DFT results

A neutral selenium antisite on the tungsten site (Se_W) (next to 3 S and 3 Se) in W2SSe3 [P3m1, No. 156] (24-atom supercell, referenced to the pure elements) was studied in rev-vdW-DF2, where its defect formation energy equals 5.19 eV.
A free-standing 2D crystal of 3R-molybdenum disulphide (3-layer stack) was studied in LDA, where its mean electron mass equals 0.44 electron masses.
Within HSE, CaPbTi2O6 (calcium lead titanium oxide) [P4mm, No. 99] is found to have a calculated widest gap near the Fermi level of 3.223 eV and a calculated gap between filled and empty levels of 3.223 eV.
Within GGA-PBEsol, a neutral bismuth vacancy (V_Bi) in α-bismuth ferrite (40-atom simulation cell) is found to have a calculated gap between filled and empty levels of 0.000 eV.
Within GGA-PBEsol, a neutral carbon interstitial defect (C_i) in Fe3CoB4 (iron cobalt boride) [Amm2, No. 38] (24-atom supercell, referenced to the pure elements) is found to have a defect formation energy of 3.00 eV.
Within PET-OMAD-S (machine-learned potential), the (11-20) surface of K4NaCl5 [R-3m] (4.4 Å film) is found to have a surface energy of 0.23 J/m².
Within GGA-PBE, the (110) facet of Co-Ni-Cu compound CoNiCu [I4mm, No. 107] (slab thickness = 5.2 Å) (remark: doubtful: it includes the strain energy of another functional's geometry) is found to have a surface energy of 2.37 J/m².
Within LDA, the (100) facet of Al3P2As [Pmn2_1, No. 31] (slab thickness = 9.9 Å) is found to have an electron affinity of 4.79 eV.
Within r2SCAN+D3(BJ), As substituting for Se (site 1 of 3) in In2Ga2Se3Te [R3m] (1 in 12) is found to have a lattice constant a of 3.949 Å, a lattice constant c of 49.75 Å, a mean distance from the doped site to its 3 nearest neighbours of 2.445 Å and a change in volume per atom of -1.204 %.
A neutral phosphorus antisite on the aluminum site (P_Al) (next to 1 As and 3 Sb) in Al6As2PSb3 [P31m, No. 157] (36-atom simulation cell) was studied in GGA-PBEsol (remark: doubtful), where its net spin moment of the cell equals 0.235 μB and its largest spin moment on one atom equals 0.025 μB.
The (0001) facet of Au-In-Sn compound AuInSn [R-3m, No. 166] (slab thickness = 7.6 Å) was studied in GGA-PBEsol, where its mean distance to the nearest neighbour equals 2.832 Å, its distance between the film's outermost nuclei equals 5.650 Å and its shortest distance between two atoms equals 2.812 Å.
Within MACE-MPA-0 (machine-learned potential), the (11-20) facet of Au-Ag-Sn compound Au2AgSn [P-6m2, No. 187] (slab thickness = 6.2 Å) is found to have a surface energy of 0.50 J/m².
V substituting for Nb in TaNbC [P3m1] (11.1% V) was studied in GGA-PBE, where its density of states within about 0.4 eV of the Fermi level equals 0.386 states/eV per atom.
Within PBEsol+D3(BJ), a neutral arsenic vacancy (V_As) in In2Al2P3As [P1, No. 1] (+0.5% biaxial epitaxial strain on (001) (ordered-phase indexing), 32-atom simulation cell) is found to have a calculated widest gap near the Fermi level of 1.028 eV.
Within GGA-PBE, the (11-20) surface of Y2Ni2BiSb [R3m] (4.5 Å film) is found to have a mean distance to the nearest neighbour of 2.564 Å, a distance between the film's outermost nuclei of 2.642 Å and a shortest distance between two atoms of 2.483 Å.
monoclinic lithium sulfate was studied in SCAN, where its calculated smallest direct gap equals 6.827 eV.